compound; symmetry; system; theory; remark; result
porous organosilica glass (SiCOH) with Me/Si = 2/3 (simulation cell: Si27C18O45H54); -; one Ne atom, at one cell's lowest site, centred 2.46 Å from the nearest atom of the undisturbed glass, closest contact Ne to H 2.54 Å; PBE0-D3(BJ) on r2SCAN+rVV10 geometries; "not checked against measurements; the glass is a bond-switching model"; E(host + dissolved gas) − E(host) − E(free gas) -0.07 eV
Pd; Fm-3m; O interstitial defect, most stable site, O next to 4 Pd, O taken from O2 gas; r2SCAN+rVV10 on rescaled r2SCAN geometries; "the same calculation in r2SCAN missed its lab check on heats of solution; run without spin, though r2SCAN would give the crystal moments"; "solution energy without ZPE correction 0.49 eV; solution energy E_sol with r²SCAN ZPE 0.54 eV"
vitreous Si2N2O; -; one Ar atom, at one cell's lowest site, centred 2.53 Å from the nearest atom of the undisturbed glass, closest contact Ar to O 2.70 Å; rev-vdW-DF2 on r2SCAN+rVV10 geometries; "not checked against measurements; a learned potential made the glass"; E(host + dissolved gas) − E(host) − E(free gas) 0.61 eV
Al2Au; Fm-3m; chlorine trapped by the aluminum vacancy, Cl next to 4 Au and 6 Al, including the vacancy's formation, Cl taken from HCl with release of H2, removed Al referred to the pure element; RPBE on rescaled r2SCAN geometries; not checked against measurements; "solution energy without ZPE correction 2.89 eV; solution energy E_sol with r²SCAN ZPE 2.87 eV"